Calculated properties

1. Mg2AgAu4Zn [P4/mmm]: r²SCAN plasma energy 8.1 eV, root mean square Fermi speed 1.30 ×10⁶ m/s, coupling weighted logarithmic mean phonon energy 7.8 meV, coupling weighted root mean square phonon energy 12 meV, lambda times mean square phonon energy 54 meV², phonon energy below which half of lambda lies 7.0 meV
2. Na5CaBr7 [Cmcm]: r2SCAN+rVV10 nearest neighbours (Na–Br) 2.87 Å, nearest neighbours (Ca–Br) 2.91 Å
3. ScNbNi2Sn2 [R3m, no. 160]: HSE06+SOC undoped Seebeck coefficient (a, 300 K) -169 μV/K, undoped Seebeck coefficient (a, 600 K) -116 μV/K, undoped Seebeck coefficient (a, 900 K) -94 μV/K, undoped Seebeck coefficient (c, 300 K) -1113 μV/K, undoped Seebeck coefficient (c, 600 K) -615 μV/K, undoped Seebeck coefficient (c, 900 K) -425 μV/K
4. BaCuP [P63/mmc, no. 194]: r2SCAN+SOC (remark: The undoped crystal's own electrons and holes change the coefficient by 10 μV/K or more up to 10²⁰ per cm³ at 300 K, up to 10²¹ at 600 K and up to 10²¹ at 900 K, and the second set's often at heavier doping and lower temperature too. Those values, of which some even have their sign reversed, hang on the overlap, and on giving electrons and holes the same relaxation time. r2SCAN can close a real gap. HSE06 gives these bands no gap) undoped Seebeck coefficient with scattering by density of states (300 K) 2 μV/K, undoped Seebeck coefficient with scattering by density of states (600 K) 3 μV/K, undoped Seebeck coefficient with scattering by density of states (900 K) 4 μV/K
5. barium metatantalate [Pbam, no. 55]: r²SCAN percent change of axes for 1 percent of volume (a) 0.12, percent change of axes for 1 percent of volume (b) 0.70, percent change of axes for 1 percent of volume (c) 0.18
6. calcium antimonide [P-3m1, no. 164], T = 300 K: r2SCAN+rVV10 frequency below which heat is carried (50%) 35 cm-1, frequency below which heat is carried (90%) 87 cm-1
7. beta-indium(III) sulfide: r²SCAN mean linear thermal expansion (1000 K) 10.2 ppm/K, mean linear thermal expansion (1300 K) 10.2 ppm/K
8. wurtzite copper iodide, holes in the valence band: r2SCAN+SOC highest power factor over relaxation time (300 K) 6.0 ×10¹⁰ W/(m K² s), highest power factor over relaxation time (600 K) 17 ×10¹⁰ W/(m K² s), highest power factor over relaxation time (900 K) 34 ×10¹⁰ W/(m K² s)
9. orthorhombic barium indate: r²SCAN mean on site force constant (Ba) 111 N/m, mean on site force constant (In) 268 N/m, mean on site force constant (O) 138 N/m
10. Ca2MgAs2 [Cmc21, no. 36]: r2SCAN and r2SCAN+rVV10 highest polar longitudinal frequency 334 cm-1
11. Sc2RuSi2 [C2/m, no. 12]: r²SCAN electron phonon coupling lambda 0.42, three lowest branches share of lambda 21 %, superconducting temperature 0.55 K, superconducting temperature anisotropic 0.67 K, superconducting temperature by McMillan's formula 0.63 K, superconducting temperature by Allen and Dynes formula 0.64 K
12. MnCoGe [Pnma, no. 62]: r²SCAN rms displacement along one axis at 298 K (Mn) 0.084 Å, rms displacement along one axis at 298 K (Co) 0.072 Å, rms displacement along one axis at 298 K (Ge) 0.074 Å
13. strontium phosphide [Ia-3, no. 206], T = 600 K: r2SCAN+rVV10 frequency below which heat is carried in 100 nm grains (50%) 39 cm-1, frequency below which heat is carried in 100 nm grains (90%) 84 cm-1
14. CaO [P63/mmc], at 600 K: r²SCAN median speed (heat carriers along the best direction) 3.8 km/s, median lifetime (heat carriers along the best direction) 6.8 ps
15. Li2UMo2O10 [P-1, no. 2], holes in the valence band: r2SCAN+SOC (remark: The holes are so heavy that they may hop rather than move in bands, which the calculation assumes) Seebeck coefficient at 300 K (doping 1e+18 per cm³) 779 μV/K, Seebeck coefficient at 300 K (doping 1e+19 per cm³) 581 μV/K, Seebeck coefficient at 300 K (doping 1e+20 per cm³) 382 μV/K, Seebeck coefficient at 300 K (doping 1e+21 per cm³) 177 μV/K
16. GaTeCl [Pnnm, no. 58], holes in the valence band: r2SCAN+SOC highest power factor over relaxation time (with a coefficient of at least 100 microvolt per K, 600 K) 11 ×10¹⁰ W/(m K² s)
17. Fe3BO6 [Pnma, no. 62], T = 600 K: r2SCAN+U frequency below which heat is carried (50%) 87 cm-1, frequency below which heat is carried (90%) 226 cm-1
18. CaZn2N2 [P-3m1, no. 164]: r2SCAN+SOC undoped conductivity over relaxation time (600 K) 8.2e-05 ×10¹⁸ per Ω m s, undoped conductivity over relaxation time (900 K) 0.0058 ×10¹⁸ per Ω m s
19. Ga4As3P [P-43m, no. 215]: r²SCAN electronic permittivity 10.9, ionic permittivity 1.99, refractive index 3.30, birefringence 0.000, reflectance below the gap 0.287, electronic polarisability 32.4 Å³ per formula unit; vs lab value: GaAs0.75P0.25 (alloy, F-43m): refractive index = 3.52 (polycrystal, at 780 nm, 300 K, Se- or Te-doped, n~1e18 cm-3); GaP0.25As0.75 (alloy): electronic permittivity = 10.087 (single crystal, 87 K, infrared optical measurement)
20. Zr2Pd2InSb [I-42d, no. 122]: r²SCAN (remark: signs depend on the cell's orientation) piezoelectric strain coefficient (d14) -1.5 pC/N, piezoelectric strain coefficient (d36) -1.4 pC/N
21. Mg2Rh5GaB2 [P4/mbm, no. 127]: r²SCAN mean phonon frequency (Mg) 246 cm-1, mean phonon frequency (Rh) 173 cm-1, mean phonon frequency (Ga) 190 cm-1, mean phonon frequency (B) 480 cm-1
22. Ag2ZnF4 [Pbam, no. 55]: r²SCAN (remark: without LO-TO splitting) highest zone-center phonon 430 cm⁻¹
23. Zn2Sn2As3P [C2, no. 5], T = 300 K: r2SCAN+rVV10 frequency below which heat is carried (50%) 39 cm-1, frequency below which heat is carried (90%) 89 cm-1
24. yttrium titanium tantalate [P21/c, no. 14]: r²SCAN electronic permittivity 4.75, ionic permittivity 16.9, refractive index 2.18, birefringence 0.095, reflectance below the gap 0.138, electronic polarisability 14.0 Å³ per formula unit